PBEsol predicts that Hf5Se4 (I4/m) (remark: doubtful) has a mean density of states in a window of roughly ±0.2 eV centred on E$_{F}$ of 0.424 states/eV per atom. HSE06 predicts that Co$_{3}$Mo$_{3}$Pt$_{2}$ (Pmm2, No. 25) has a theoretical band gap of 0.00 eV. PBEsol predicts that CdMg$_{2}$Se$_{4}$Sn (Pmm2, No. 25) (in the unit cell of Mg$_{2}$PbSnSe$_{4}$) has a mean density of states in a window of roughly ±0.2 eV centred on E$_{F}$ of 0.090 states/eV per atom. PBEsol predicts that Cu$_{4}$Zn$_{3}$ (Immm, No. 71) (pressure: 7.5 GPa) has a mean density of states in a window of roughly ±0.2 eV centred on E$_{F}$ of 0.259 states/eV per atom. HSE06 gives As$_{7}$B$_{6}$Sc (R3, No. 146) a m$_{e}$* of 0.62 mₑ. WC predicts that Ca$_{2}$CdTe$_{3}$ (Immm, No. 71) has a theoretical min. direct gap of 1.177 eV. r2SCAN predicts that Ir$_{3}$Ni$_{3}$W$_{2}$ (P$\bar{6}$m2, No. 187) has a mean density of states in a window of roughly ±0.2 eV centred on E$_{F}$ of 0.737 states/eV per atom. WC predicts that O$_{2}$Pu$_{2}$S (P$\bar{3}$m1, No. 164) (+2.4% axial strain in the [0001] direction) has a net magnetic moment μ of 2.00 μB/atom. N12 predicts that Cu$_{2}$GeMgSe$_{4}$ (I$\bar{4}$2m, No. 121) has a harmonic mean of the directional hole effective masses of 0.186 mₑ. r2SCAN gives NbCo4Ge5 (P4/mmm) a mean density of states in a window of roughly ±0.2 eV centred on E$_{F}$ of 0.427 states/eV per atom, a spin polarisation of the electronic states near the Fermi level of 3.94 % and a maximum atom-resolved spin moment of 0.987 μ_B. HSE06 gives ordered La$_{4}$PtSeTe$_{0.5}$S$_{1.5}$ (C2/m, No. 12) ((100) biaxial strain, ε = -2.25%) a mean density of states in a window of roughly ±0.4 eV centred on E$_{F}$ of 0.448 states/eV per atom, a strain energy E$_{s}$ of 16.64 meV per atom and an average in-plane stress (tensile positive) of -4.569 GPa. r2SCAN predicts that AlGa$_{2}$O$_{6}$Sc (C2/m, No. 12) has a cell volume per atom of 10.1 Å³/atom. r2SCAN predicts that BeMg$_{2}$Te$_{5}$Zn$_{2}$ (I$\bar{4}$m2, No. 119) (-1.6% axial strain in the [110] direction) has a cell volume per atom of 29.1 Å³/atom. r²SCAN+rVV10 gives AsS$_{3}$Sn (C2/m, No. 12) (remark: doubtful) an extinction coefficient at 589 nm of 0.569 and a real refractive index (193 nm) of 1.514. vdW-DF-C09 predicts that Ba$_{2}$O$_{9}$SrTi$_{3}$ (Cm, No. 8) has a theoretical min. direct gap of 2.247 eV. vdW-DF3-opt2 gives Fe$_{3}$HfSb$_{2}$Ti (R3m, No. 160) (in the unit cell of HfTiFe$_{3}$As$_{2}$) a theoretical min. direct gap of 0.878 eV.